Computed values

MgAuZn2 in I-4m2
functional: SOGGA11
mean atomic volume: 16.8 Å3/atom

HgZn5Te6 in C222
functional: PET-MAD-S 1.6 (machine-learned potential)
mean atomic volume: 29.6 Å3/atom

Cs3RbAu2P2 in Pm, -1.5% biaxial strain in the (001) plane
functional: PET-MAD-S 1.6 (machine-learned potential)
mean atomic volume: 33.8 Å3/atom

Na2LiN9 in C2/m
functional: r2SCAN meta-GGA
mean atomic volume: 12.9 Å3/atom